Calculated properties

Formula	Symmetry	Theory	Vickers hardness (empirical estimate) [GPa]	Longitudinal speed of sound in a polycrystal [km/s]	Transverse speed of sound in a polycrystal [km/s]	Elastic Debye temperature [K]	measured
zinc-blende Sn0.5Ge0.5	-	PET-OMAD-S (machine-learned potential)	3.773	3.847	2.118	230.0	-
cubic ordered InP0.75Sb0.25	No. 215	PET-OMAD-S (machine-learned potential)	4.172	4.288	2.331	256.5	-
zinc-blende InAs	-	PET-OMAD-S (machine-learned potential)	3.970	4.003	2.172	236.9	Vickers hardness 3.3 GPa (sphalerite), longitudinal speed of sound 4.35 km/s, transverse speed of sound 2.35 km/s, Debye temperature 249 K (sphalerite, 0 K)
zinc-blende InP	-	PET-OMAD-S (machine-learned potential)	4.773	4.709	2.577	290.9	microindentation hardness 540 kgf/mm², longitudinal speed of sound 5.16 km/s, transverse speed of sound 3.1 km/s, Debye temperature 321 K
cubic InN	-	SevenNet-0 (machine-learned potential)	7.402	5.234	2.723	358.7	InN (P63mc): Vickers hardness 11.2 GPa, Debye temperature 660 K (298 K)